Calculated properties

Calculations on the (100) facet of Ag₄Cu (No. 129) (8.6 Å thick layer) with GGA-PBEsol yield an electronic DOS in a window of about ±0.2 eV centered on the Fermi energy of 0.322 states/eV per atom.
Calculations on MoP₂ (No. 36) with LDA yield an electronic DOS in a window of about ±0.2 eV centered on the Fermi energy of 0.171 states/eV per atom.